First-principles data

* amorphous GaZnO_x (Ga/Zn = 5/1), Ga atom (neighbours O at 1.82, 1.86, 1.90 and 1.94 Å; nearest metal Ga at 2.94 Å; 2.2 Å from the defect) at an O vacancy (charge +2; the missing O was bonded to 3 Ga; nearest metals Ga at 2.2 Å, Ga at 2.3 Å, Ga at 2.4 Å, Ga at 2.9 Å and Ga at 3.3 Å): HSE06 on r2SCAN geometries (remark: such values missed their lab check; a learned potential made the glass) C_Q(⁷¹Ga) -24.6 MHz, η<sub>Q</sub> 0.24
* amorphous GaZnO_x (Ga/Zn = 2/1), Ga atom (bonded to 4 O at 1.83 to 1.89 Å), defect-free, quenched sample 8: LAK on r2SCAN geometries (remark: such values missed their lab check; a learned potential made the glass) C_Q(⁷¹Ga) 19.0 MHz
* amorphous InGaO_x (In/Ga = 1/5), Ga atom (bonded to 5 O at 1.90 to 1.98 Å), defect-free, quenched sample 7: r2SCAN with semicore states (remark: such values missed their lab check; a learned potential made the glass) C_Q(⁷¹Ga) 15.0 MHz